r2SCAN+rVV10 gives TlPb₃Br₇ (space group C2/m) an E_form of -0.99 eV per atom.
r2SCAN gives CaY₅Pd₆ (space group Immm) a product of resistivity and electron mean free path along the least favourable axis of 13.4 ×10⁻¹⁶ Ω m².
r2SCAN+rVV10 predicts that AuTe₂F (space group Cm) has a F-site V_zz of 12.4 ×10²¹ V/m² and a F-site field-gradient asymmetry parameter of 0.08.
r2SCAN gives AgMnTaS₄ (space group Imma) a density of states at the Fermi energy including spin-orbit interaction of 0.23 per eV per atom.
r2SCAN+rVV10 predicts that CrRhTe4 (space group P2/m) has a modulus of the Cr atomic spin moment with SO coupling of 3.03 μB.
r2SCAN gives Ce₄AmN₅ (space group I4/mmm) a theoretical VBM–CBM gap of 0.00 eV.
HSE06 gives Na2In2Te3S (space group C2) a theoretical direct gap E_g^dir of 2.24 eV, a theoretical electronic band gap E_g with SOC included of 2.09 eV and a theoretical SOC-corrected minimum direct gap of 2.09 eV.
HSE06 gives Tl₃NpPu₂Te₆ (space group C2/m) a theoretical direct gap E_g^dir of 1.39 eV.
r2SCAN predicts that K₂CaThO₄ (space group P2/m) has a volume per atom of 17.3 Å3/atom.
r2SCAN gives Ti₆PdAs₂ (space group P6̄2m) a C11 of 250 GPa, a C12 of 106 GPa, a C13 of 104 GPa, a C33 of 196 GPa and a C44 of 89.5 GPa.
r2SCAN+rVV10 predicts that K₂ThSnTe₄ (space group P2/m) has an energy above the ground-state hull of 12 meV/atom, a cohesive energy per atom of 3.87 eV per atom, a density of 5.27 g/cm^3 and a ΔH_f (incl. SOC) of -1.155 eV per atom.
r2SCAN+U predicts that Tl₃CuZn₂F₉ (space group C2/m) has a Zn 3d orbital occupancy per atom of 10, a normalized first moment of the occupied Zn 3d projected density of states about the VBM of -4.14 eV, a F 2p orbital occupancy per atom of 5.7 and a normalized first moment of the occupied F 2p projected density of states about the VBM of -3.31 eV.